Computed values

[r2SCAN] Mg2Zn2SeTe3 [Cm] (remark: without LO-TO splitting): highest-frequency Γ mode without LO–TO splitting = 294 cm⁻¹